Computed values

Au3TaTe4 (#215), temperature: 300 by GGA-PBEsol -> κL along the c axis at 300 K from the phonon BTE with PBEsol 2.23 W m-1 K-1
chalcopyrite BeSiN2 (#122), temperature: 300 by GGA-PBEsol -> κL along the c axis at 300 K from the phonon BTE with PBEsol 208.05 W m-1 K-1
Be2SiO4 (R-3), temperature: 300 by GGA-PBEsol -> κL along the c axis at 300 K from the phonon BTE with PBEsol 71.74 W m-1 K-1
tetragonal TlInTe2 (I4/mcm), temperature: 300 by GGA-PBEsol -> κL along the c axis at 300 K from the phonon BTE with PBEsol 0.83 W m-1 K-1; vs observed: thermal conductivity 0.5 W/(m K) (TlSe type)
Na2ZnSn4Ge (#9), temperature: 300 by GGA-PBEsol -> κL along the c axis at 300 K from the phonon BTE with PBEsol 0.72 W m-1 K-1
SrPb4Se5 (I4/m), temperature: 300 by GGA-PBEsol -> κL along the c axis at 300 K from the phonon BTE with PBEsol 1.76 W m-1 K-1
YAl(BO3)2 (#148), temperature: 300, grain: 20 by GGA-PBEsol -> κL along the c axis at 300 K from the phonon BTE with PBEsol 8.65 W m-1 K-1
ZnGeN2 (#26), temperature: 300, grain: 20 by GGA-PBEsol -> κL along the c axis at 300 K from the phonon BTE with PBEsol 74.22 W m-1 K-1
ordered RbGa0.5Al0.5Sn2 (#9), temperature: 300 by GGA-PBEsol -> κL along the c axis at 300 K from the phonon BTE with PBEsol 0.38 W m-1 K-1
scheelite-type PbWO4, temperature: 300 by GGA-PBEsol -> κL along the c axis at 300 K from the phonon BTE with PBEsol 1.34 W m-1 K-1
Mg3N2 (R-3c), temperature: 300 by GGA-PBEsol -> κL along the c axis at 300 K from the phonon BTE with PBEsol 15.54 W m-1 K-1
zinc blende CdSe, temperature: 300 by GGA-PBEsol -> κL along the c axis at 300 K from the phonon BTE with PBEsol 8.59 W m-1 K-1; vs observed: CdSe (hexagonal, point group 6mm, P63mc): thermal conductivity 6.9 W/(m K) (single crystal, along c, 293 K)